Calculated properties

We ran GLLB-SC on trigonal ordered W0.5Mo0.5S1.5Te0.5 [P3m1, trigonal] (under +1.5% shear between [1-100] and [0001]) and found that its computed electronic band gap is 0.82 eV. We ran HSE06 on trigonal ordered CuIn0.5Ga0.5O2 [P-3m1, trigonal] (uniaxially strained by +2.4% along [1-100], zero transverse strain) and found that its computed electronic band gap is 1.78 eV. We ran HSE06 on Pb4SSe2Te [C2/m] (+2% uniaxial strain along [010]) and found that its computed electronic band gap is 0.68 eV. When monoclinic Mg3GeO4 [Cm, monoclinic] (external pressure of 9 GPa) is calculated with r2SCAN, the computed electronic band gap is 2.77 eV.